With r2SCAN+rVV10, we obtain for a neutral native bromine interstitial in Cs2AuBr7 (I4/mmm, #139) (supercell size: 30 atoms, reference: pure elements) (remark: doubtful: the cell, or its vacuum, may be too small for this result) a defect formation energy of 1.05 eV.
With r²SCAN, we obtain for a neutral Ca vacancy (7-fold site) in Ca5InSi2 (Fmmm) (32-atom cell) an average outward movement of the atoms coordinating the defect site of -0.023 Å and a greatest distance moved by any host atom of 0.325 Å.
With r²SCAN, we obtain for the Mg5Rh6Si(010) surface (Cmmm, #65) (6.4 Å thin film) an E_vac − E_F of 4.20 eV.
With r²SCAN, we obtain for the Ti4WMn5(110) surface (P4/mmm, #123) (8.3 Å thin film) (remark: doubtful: it includes the strain energy of another functional's geometry) a surface energy of 2.44 J m⁻².
With PBEsol+DMFT, we obtain for a neutral Fe-on-Ga antisite (next to 4 Fe, 9 Ga and 1 Sc) in ScFe5Ga7 (Imm2) (26-atom cell) a largest persistent d-electron local moment in the paramagnet of 2.443 μB and a maximum short-time (τ = 0) d-shell moment of 2.685 μB.
With HSE, we obtain for a sheet of MnPdTe2 (R3m) (1 layer) an electronic density of states near the Fermi level (within about 0.2 eV) of 0.380 states/eV per atom, a spin polarisation in the vicinity of the Fermi level of 31.55 % and a maximum local spin moment of 4.359 μB.
With HSE, we obtain for Ca2SnS4 (Pbam, #55) a calculated smallest valence-to-conduction band gap at the same k-point of 1.856 eV.
Calculations on the antiferroelectric potassium cyanide(001) surface (5.3 Å thin film) with N12-SX yield an ionization potential of 7.34 eV.
With PET-OMat-S (machine-learned potential), we obtain for the LaNi4In6(001) surface (I-42m, #121) (9.5 Å thin film) a surface energy of 1.05 J m⁻².
Calculations on ordered MgTe0.75Se0.25 (Pm-3m, #221) with HSE yield a mass density of 4.704 g/cc, an average nearest-neighbor distance ⟨d_NN⟩ of 2.911 Å, an a of 5.822 Å, a mean bond length at the Se site for 6-fold coordination of 2.911 Å and a mean bond length at the Te site for 6-fold coordination of 2.911 Å.
Calculations on ScIrCoIn (F-43m, #216) with DFT-LDA yield an electronic density of states near the Fermi level (within about 0.2 eV) of 0.419 states/eV per atom and an average electron speed at the Fermi level of 2.995 10⁵ m/s.
Calculations on the Pt2Pd4In(100) surface (C2/m, #12) (8.6 Å thin film) with HSE yield an electronic density of states near the Fermi level (within about 0.2 eV) of 0.658 states/eV per atom.